First-principles data

LuCrOS2 [C2/m]
functional: r2SCAN
Nv at 300 K: 9e+18 cm⁻³
valence-band separation Ev1 − Ev2 within the VBM spin channel: 0.61 eV
separation of the valence-band edges of the two spin channels: 0.04 eV